Calculated properties

Formula & Symmetry & System & Theory & Remark & Result & observed \\
\hline
MgZn4S3Te2 (11-20) surface & No. 160 & film thickness 6.0 Å & HSE03 & - & ionisation energy 6.10 eV & - \\
Ta3RuSe8 & No. 8 & neutral Ta self-interstitial, 24-atom host supercell, chemical potentials taken from the elemental phases & DFT (r2SCAN) & doubtful: it includes the strain energy of another functional's geometry & ΔEf 0.31 eV & - \\
Pt2PdZn4 & No. 139 & neutral Pd-site vacancy, 28-atom host supercell, chemical potentials taken from the elemental phases & DFT (r2SCAN) & - & ΔEf 0.84 eV & - \\
ZrPdGe (001) surface & No. 62 & film thickness 15.4 Å & hybrid DFT (HSE06) & doubtful: it includes the strain energy of another functional's geometry & surface energy σ 2.31 J/m² & - \\
IrSn4 (010) surface & No. 68 & film thickness 5.7 Å & DFT (r2SCAN) & - & WF 4.26 eV & - \\
Ti4Pt3NiGe4 & No. 38 & neutral Ge-site vacancy (next to 1 Ni, 3 Pt and 6 Ti), 24-site supercell & r2SCAN+rVV10 & - & computed largest gap near EF 0.315 eV; computed energy separation between the highest filled and lowest empty states 0.000 eV & - \\
AgCuAu2Sn2 & Cmme & (110) surface, 5.3 Å film & vdW-DF-C09 & doubtful: it includes the strain energy of another functional's geometry & surface energy σ 1.04 J/m² & - \\
trirutile Ta2VO6 & - & substitutional Te on the Ta site, doped with 12.5% tellurium & DFT-PBEsol & not the ground state & net spin magnetisation per cell 11 μB; max. atomic spin moment ms 1.881 μB & - \\
hafnium dioxide (HfO2) & No. 12 & (010) surface, film thickness 11.8 Å & DFT (LDA) & - & computed energy band gap 3.78 eV & bulk HfO2 (phase not stated): band gap 5.8 eV \\
TiHfZr7 & P-6m2 & - & OFR2 & - & atomic volume 21.7 Å3/atom & - \\
Rh4SiP & No. 166 & substitutional Cl on the P site, 1 out of 4 & DFT (r2SCAN) & - & substitution energy E_sub 4.48 eV & - \\
TaNb14Sb & No. 123 & neutral Nb-site vacancy (site 1 of 5), 32-site supercell & OFR2 & - & density of electronic states g(E) within roughly 0.4 eV on either side of the Fermi level 1.135 states/eV per atom & - \\